{"formula": "BaMgAs₂", "sg": "I4/mmm", "xc": "r2SCAN+rVV10", "modulus of the magnesium nuclear quadrupole coupling e²Qq/h [MHz]": 0.546, "highest Mg NQR frequency [MHz]": 0.164}
{"formula": "Ba₂CaPd₄In₃", "sg": "P4̄m2", "xc": "DFT-r2SCAN", "modulus of the calcium nuclear quadrupole coupling e²Qq/h [MHz]": 3.33, "highest Ca NQR frequency [MHz]": 0.713}
{"formula": "SrMg2Pt4Ge4", "sg": "I-42m", "xc": "DFT-r2SCAN", "modulus of the magnesium nuclear quadrupole coupling e²Qq/h [MHz]": 14.6, "highest Mg NQR frequency [MHz]": 3.90, "zz component of the Ge electric-field-gradient tensor in its principal axis system [×10²¹ V/m²]": -15.1, "germanium electric field gradient (EFG) asymmetry parameter": 0.40, "modulus of the germanium nuclear quadrupole coupling e²Qq/h [MHz]": 71.6, "highest Ge NQR frequency [MHz]": 11.8}
{"formula": "LaTiAsO", "sg": "P4/nmm", "xc": "DFT-r2SCAN", "modulus of the titanium nuclear quadrupole coupling e²Qq/h [MHz]": 31.9, "highest Ti NQR frequency [MHz]": 6.83, "zz component of the As electric-field-gradient tensor in its principal axis system [×10²¹ V/m²]": 2.05, "arsenic electric field gradient (EFG) asymmetry parameter": 0.00, "modulus of the arsenic nuclear quadrupole coupling e²Qq/h [MHz]": 15.5, "highest As NQR frequency [MHz]": 7.73}
{"formula": "KCaPuCl6", "sg": "P-31c", "xc": "r2SCAN+U", "modulus of the calcium nuclear quadrupole coupling e²Qq/h [MHz]": 0.503, "highest Ca NQR frequency [MHz]": 0.107, "zz component of the Cl electric-field-gradient tensor in its principal axis system [×10²¹ V/m²]": -3.61, "chlorine electric field gradient (EFG) asymmetry parameter": 0.70, "modulus of the chlorine nuclear quadrupole coupling e²Qq/h [MHz]": 7.13, "highest Cl NQR frequency [MHz]": 3.84}
{"formula": "BaGa₂Sn₄", "sg": "Cmmm", "xc": "DFT-r2SCAN", "modulus of the gallium nuclear quadrupole coupling e²Qq/h [MHz]": 14.2, "highest Ga NQR frequency [MHz]": 7.69}
{"formula": "CrFe6Ge", "sg": "P4/mmm", "xc": "DFT-r2SCAN", "modulus of the germanium nuclear quadrupole coupling e²Qq/h [MHz]": 1.80, "highest Ge NQR frequency [MHz]": 0.300}
{"formula": "KLiSb2S4", "sg": "Cmcm", "xc": "DFT-r2SCAN", "modulus of the lithium nuclear quadrupole coupling e²Qq/h [MHz]": 0.100, "highest Li NQR frequency [MHz]": 0.054, "zz component of the Sb electric-field-gradient tensor in its principal axis system [×10²¹ V/m²]": 1.42, "antimony electric field gradient (EFG) asymmetry parameter": 0.58, "modulus of the antimony nuclear quadrupole coupling e²Qq/h [MHz]": 18.6, "highest Sb NQR frequency [MHz]": 5.27}